Task: estimate the r²SCAN result for a (0 1 0)-oriented surface of SnPb₄S₃Se₂ (Cm, no. 8) (8.4 Å film).
Answer: calculated band gap 1.43 eV

Q: What does r2SCAN+D3(BJ)-ATM give for a neutral missing rhodium atom in Rh₂PtCdO₆ (Cmmm, no. 65) (30-atom cell, from the pure elements)?
A: The formation energy is 5.17 eV.

Task: estimate the r²SCAN result for arsenic replacing selenium in Ga₂Se₂Te (I4₁md, no. 109) (1 in 12).
Answer: substitution energy 1.70 eV

Task: estimate the r²SCAN result for the (10-11) surface of Y2C electride (R-3m) (9.1 Å film).
Answer: mean distance to the nearest neighbour 2.401 Å, distance between the film's outermost nuclei 7.636 Å and shortest distance between two atoms 2.347 Å

Q: What does r2SCAN+SOC give for neutral gold on the selenium site (next to 3 Au, 2 Ba and 1 Sc) in AuScBaSe₃ (P2₁/m, no. 11) (24-atom cell, from the pure elements) (remark: doubtful: it includes the strain energy of another functional's geometry)?
A: The formation energy is 1.94 eV.

Q: What does DD-r2SCANH give for Ge substituting for P (next to 4 N) in P4N6O (Pnnm) (1 in 16)?
A: The calculated widest gap near the Fermi level is 5.523 eV, the calculated gap between filled and empty levels is 1.813 eV, the net spin moment of the cell is 1 μB and the largest spin moment on one atom is 0.224 μB.

Task: estimate the r2SCAN+D3(BJ) result for a neutral Ge-on-W antisite (next to 3 Ge and 7 Si) in W3GeSi5 (Fmm2) (27-atom cell).
Answer: density of states within about 0.4 eV of the Fermi level 0.210 states/eV per atom

Q: What does SevenNet-0 (machine-learned potential) give for a (0 0 1)-oriented surface of FeCa₂N₂ (C2/m, no. 12) (22.5 Å film) (remark: not the ground state)?
A: The surface energy is 0.70 J/m².

Q: What does r2SCAN+SOC give for Y₅TeSe₅ (P-1, no. 2)?
A: The density of states within about 0.4 eV of the Fermi level is 0.344 states/eV per atom.

Task: estimate the r2SCAN+rVV10 result for a (1 0 0)-oriented surface of CoRu₃Sc₄ (I4/mmm, no. 139) (11.1 Å film).
Answer: work function 4.11 eV

Task: estimate the HSE06+D3(BJ) result for ordered Hf₀.₇₅Zr₀.₂₅S₂ (Cm, no. 8) (remark: doubtful: it includes the strain energy of another functional's geometry).
Answer: energy of mixing from ZrS2 and HfS2 in the P63mc structure 0.609 meV/atom

Task: estimate the GGA-PBEsol result for a (10-10)-oriented surface of Nb₅Ta₄ (P-3m1, no. 164) (16.1 Å film).
Answer: calculated band gap 0.00 eV

Q: What does HSE give for the (11-20) surface of Mg4RhAu2Ag (R-3m) (6.8 Å film) (remark: doubtful)?
A: The work function is 4.13 eV.

Task: estimate the HSE result for a (1 0 0)-oriented surface of GaZnCuIr (I-4m2, no. 119) (5.7 Å film).
Answer: calculated band gap 0.00 eV

Q: What does HSE give for Zn₃Zr₂Sc (P4/mmm, no. 123)?
A: The density of states within about 0.4 eV of the Fermi level is 0.506 states/eV per atom.

Task: estimate the LDA result for Ca3Ir2Zn3 (Cmcm) (remark: doubtful: it includes the strain energy of another functional's geometry).
Answer: formation energy -0.32 eV per atom

Q: What does vdW-DF3-opt1 give for the (100) surface of TaNi5 (Cmmm) (3.6 Å film)?
A: The density of states within about 0.2 eV of the Fermi level is 1.063 states/eV per atom.

Task: estimate the r2SCAN-L result for Mg₆SeS₂Te₃ (P31m, no. 157) (remark: doubtful).
Answer: hole mass (harmonic mean over directions) 0.544 m_e

Q: What does PET-OMAD-S (machine-learned potential) give for BaAu2SnSb (I-4m2)?
A: The volume is 25.9 Å³ per atom.

Q: What does r²SCAN give for a neutral missing selenium atom in Sc₃Se (Pnma, no. 62) (32-atom cell, Se-rich)?
A: The formation energy is 4.55 eV.

Task: estimate the r²SCAN result for a (1 0 0)-oriented surface of SnHgCs₂Te₄ (I-42m, no. 121) (9.0 Å film).
Answer: ionization energy 5.33 eV

Q: What does r²SCAN give for a 2D sheet of tin sesquioxide?
A: The lattice constant a is 3.224 Å, the lattice constant b is 14.92 Å and the height between the outermost atoms is 4.931 Å.

Task: estimate the r²SCAN result for neutral indium on the antimony site (next to 1 Al and 3 Ga) in AlGa₄In₂Sb₇ (Imm2, no. 44) (28-atom cell).
Answer: mean outward shift of the defect site's first shell of neighbours -0.015 Å and largest shift of a host atom 0.106 Å

Task: estimate the HSEsol result for Cr₉WMo₃ (R3m, no. 160).
Answer: density of states within about 0.4 eV of the Fermi level 0.669 states/eV per atom and energy of mixing from W4Cr9 and Mo4Cr9 in the R-3m structure 0.764 meV/atom